With r²SCAN+rVV10, we obtain for Ti-doped tetragonal Hf0.5Zr0.5O2 (P42/nmc) with 6.25% of the cation sites substituted (polar-phase (001) in-plane lattice, ε∥ = +1%, this phase in its lowest-energy epitaxial orientation, single quasirandom Hf15Zr15Ti2O64 supercell) (remark: the tetragonal cell is distorted, and is tetragonal only on average) an average effective coordination number of Ti of 4.5, an average bond length of Ti of 1.900 angstrom, an average effective coordination number of Hf of 6.1, an average bond length of Hf of 2.113 angstrom, an average effective coordination number of Zr of 6.4 and an average bond length of Zr of 2.139 angstrom.
Calculations on Ti-doped antipolar orthorhombic Pbca ZrO2 with 6.25% of the cation sites occupied by Ti (polar-phase (111) in-plane lattice, ε∥ = -3%, this phase in its lowest-energy epitaxial orientation, single quasirandom Zr30Ti2O64 supercell) with r²SCAN+rVV10 yield an average effective coordination number of Ti of 6.4, an average bond length of Ti of 2.021 angstrom, an average effective coordination number of Zr of 6.8, an average bond length of Zr of 2.126 angstrom, an average effective coordination number of O of 3.4 and an average bond length of O of 2.116 angstrom.
With r²SCAN+rVV10, we obtain for rutile TiO2 with 1 Mg for Ti and 1 O vacancy in 8 formula units (lowest arrangement found, (110) film clamped to the lattice of SnO2, space group P1) (remark: not checked against measurements; for one orientation of the dopants) an effective CN of Ti atoms of 4.5, a largest Ti displacement magnitude u_max from ideal positions of 0.45 angstrom and a largest O displacement magnitude u_max from ideal positions of 0.31 angstrom.
With r²SCAN+rVV10, we obtain for Al/F co-substituted rutile TiO2 (1 Ti-site Al and 1 O-site F per 8 f.u.) (most energetically favorable configuration examined, (110) film with +2% biaxial misfit strain, symmetry P1) (remark: not checked against measurements) an effective CN of Ti atoms of 5.5, a largest Ti displacement magnitude u_max from ideal positions of 0.21 angstrom, a largest O displacement magnitude u_max from ideal positions of 0.09 angstrom and a largest F displacement magnitude u_max from ideal positions of 0.11 angstrom.
Calculations on RP-phase Sr4Ti3O10 ((001) film at 0% biaxial strain, space group Cmce) with r²SCAN+rVV10 (remark: not checked against measurements; its symmetry isn't settled) yield an effective CN of Ti atoms of 6, a largest Ti displacement magnitude u_max from ideal positions of 0.05 angstrom and a largest O displacement magnitude u_max from ideal positions of 0.05 angstrom.
Calculations on rutile-type TiO2 with 2 substitutional Al on the Ti sublattice and 1 vacancy on the O sublattice per 16-formula-unit cell (most stable configuration found, (100)-oriented film, -2% in-plane biaxial strain, Cm symmetry) with r²SCAN+rVV10 (remark: not checked against measurements; the rutile cell can't hold a distortion that may lower it) yield an effective CN of Ti atoms of 5.6, a largest Ti displacement magnitude u_max from ideal positions of 0.38 angstrom and a largest O displacement magnitude u_max from ideal positions of 0.19 angstrom.
With r²SCAN+rVV10, we obtain for HfO2 (Pca2₁) doped with Ti at 12.5% of the cation sublattice ((001) epitaxial film, +2% biaxial strain, alloy modeled by one Hf28Ti4O64 SQS) an average effective coordination number of Ti of 5.6, an average bond length of Ti of 1.989 angstrom, an average effective coordination number of Hf of 6.5, an average bond length of Hf of 2.130 angstrom, an average effective coordination number of O of 3.2 and an average bond length of O of 2.109 angstrom.
With r²SCAN+rVV10, we obtain for Ti-doped m-ZrO2 (P21/c), 12.5 cat% Ti (polar-phase (111) in-plane lattice, ε∥ = -2%, this phase in its lowest-energy epitaxial orientation, single quasirandom Zr28Ti4O64 supercell) (remark: the monoclinic phase is strongly distorted) an average effective coordination number of Ti of 5.4, an average bond length of Ti of 1.966 angstrom, an average effective coordination number of Zr of 6.3, an average bond length of Zr of 2.118 angstrom, an average effective coordination number of O of 3.1 and an average bond length of O of 2.098 angstrom.
With r²SCAN+rVV10, we obtain for rutile TiO2 with 1 Ti replaced by Mg and 2 by Ta in a supercell of 8 formula units (minimum-energy arrangement among those tried, cell and ions relaxed to zero stress, Imm2) (remark: not checked against measurements) an effective CN of Ti atoms of 5.9, a largest Ti displacement magnitude u_max from ideal positions of 0.09 angstrom, an average Mg bond length of 2.057 angstrom, a shortest Mg bond length of 2.036 angstrom, an effective CN of Mg atoms of 6 and a largest Mg displacement magnitude u_max from ideal positions of 0.01 angstrom.
Calculations on a coherent periodic TiO2/HfO2 multilayer in the anatase structure with (001)-oriented layers (1/1 cation-layer sequence, zero stress, sp. gr. C2) with r²SCAN+rVV10 (remark: not checked against measurements) yield an effective CN of Ti atoms of 5.6, a largest Ti displacement magnitude u_max from ideal positions of 0.14 angstrom and a largest O displacement magnitude u_max from ideal positions of 0.12 angstrom.
Calculations on Sc/F co-doped SrTiO3 perovskite (1 Sc replacing Ti and 1 F replacing O per 4 f.u.) (lowest-energy configuration found, zero stress, space group P1) with r²SCAN+rVV10 (remark: not checked against measurements) yield an effective CN of Ti atoms of 5.7, a largest Ti displacement magnitude u_max from ideal positions of 0.15 angstrom, an average Sc bond length of 2.061 angstrom, a shortest Sc bond length of 2.013 angstrom, an effective CN of Sc atoms of 6 and a largest Sc displacement magnitude u_max from ideal positions of 0.08 angstrom.
Calculations on ZrO2 (Pca2₁) doped with Ti at 6.25% of the cation sublattice (fully relaxed, single Zr30Ti2O64 SQS) with r²SCAN+rVV10 yield an average effective coordination number of Ti of 5.7, an average bond length of Ti of 2.005 angstrom, an average effective coordination number of Zr of 6.7, an average bond length of Zr of 2.143 angstrom, an average effective coordination number of O of 3.4 and an average bond length of O of 2.131 angstrom.
Calculations on perovskite SrTiO3 with 1 Mg for Ti and 1 O vacancy in 8 formula units (lowest arrangement found, stress-free, space group P1) with r²SCAN+rVV10 (remark: not checked against measurements; its symmetry isn't settled) yield an effective CN of Ti atoms of 5.8, a largest Ti displacement magnitude u_max from ideal positions of 0.16 angstrom, an average Mg bond length of 1.983 angstrom, a shortest Mg bond length of 1.930 angstrom, an effective CN of Mg atoms of 5 and a largest Mg displacement magnitude u_max from ideal positions of 0.06 angstrom.
Calculations on perovskite SrTiO3 with 1 Ti replaced by C in a supercell of 8 formula units (stress-free P1 structure) with r²SCAN+rVV10 (remark: not checked against measurements) yield an effective CN of Ti atoms of 5.3, a largest Ti displacement magnitude u_max from ideal positions of 0.18 angstrom, an average C bond length of 1.288 angstrom, a shortest C bond length of 1.286 angstrom, an effective CN of C atoms of 3 and a largest C displacement magnitude u_max from ideal positions of 1.07 angstrom.
Calculations on rutile TiO2 with 4 Y for Ti and 2 O vacancies in 8 formula units (lowest arrangement found, stress-free, space group P1) with PBEsol (remark: not checked against measurements; the rutile cell is probably only metastable) yield an effective CN of Ti atoms of 4.6, a largest Ti displacement magnitude u_max from ideal positions of 0.79 angstrom and a largest O displacement magnitude u_max from ideal positions of 1.04 angstrom.
With r²SCAN+rVV10, we obtain for a coherent periodic TiO2/ZrO2 multilayer in the anatase structure with (001)-oriented layers (2/2 cation-plane stacking, zero stress, P21/m symmetry) (remark: not checked against measurements) an effective CN of Ti atoms of 5.6, a largest Ti displacement magnitude u_max from ideal positions of 0.16 angstrom and a largest O displacement magnitude u_max from ideal positions of 0.41 angstrom.
Calculations on Ti-doped antipolar orthorhombic Pbca HfO2 with 6.25% of the cation sites occupied by Ti (polar-phase (111) in-plane lattice, ε∥ = +3%, this phase in its lowest-energy epitaxial orientation, single quasirandom Hf30Ti2O64 supercell) with r²SCAN+rVV10 yield an average effective coordination number of Ti of 5.9, an average bond length of Ti of 2.045 angstrom, an average effective coordination number of Hf of 6.8, an average bond length of Hf of 2.152 angstrom, an average effective coordination number of O of 3.4 and an average bond length of O of 2.143 angstrom.
Calculations on perovskite BaTiO3 ((111) film at +2% biaxial strain, space group Cm) with r²SCAN+rVV10 (remark: not checked against measurements) yield an effective CN of Ti atoms of 4.6, a largest Ti displacement magnitude u_max from ideal positions of 0.24 angstrom and a largest O displacement magnitude u_max from ideal positions of 0.04 angstrom.
Calculations on polar orthorhombic (Pca21) Hf0.5Zr0.5O2 with Ge on 6.25% of the cation sites and Ti on 6.25% of the cation sites (stress-free, one quasi-random Hf14Zr14Ge2Ti2O64 cell) with r²SCAN+rVV10 yield an average effective coordination number of Ti of 5.7, an average bond length of Ti of 1.993 angstrom, an average effective coordination number of O of 3.2 and an average bond length of O of 2.097 angstrom.
Calculations on rutile TiO2 with 1 Ba for Ti and 1 O vacancy in 12 formula units (lowest arrangement found, stress-free, space group P1) with r²SCAN+rVV10 (remark: not checked against measurements; the rutile cell is probably only metastable; the rutile cell is partly reconstructed; the rutile cell can't hold a distortion that may lower it) yield an effective CN of Ti atoms of 5.1, a largest Ti displacement magnitude u_max from ideal positions of 0.54 angstrom and a largest O displacement magnitude u_max from ideal positions of 0.28 angstrom.
With r²SCAN+rVV10, we obtain for rutile-type TiO2 with 1 substitutional Mg on the Ti sublattice and 1 vacancy on the O sublattice per 8-formula-unit cell (lowest-energy configuration found, relaxed to zero stress, space group Cm) (remark: not checked against measurements) an effective CN of Ti atoms of 5.4, a largest Ti displacement magnitude u_max from ideal positions of 0.40 angstrom and a largest O displacement magnitude u_max from ideal positions of 0.19 angstrom.